Calculated properties

- HfO2 on the Ga-terminated GaAs(001) surface, mean line of the regular As atoms inside the GaAs in a stack: PBEsol on HSE06 geometries (remark: one small model of the interface) standard deviation over atoms of the initial-state As 3d shift 0.03 eV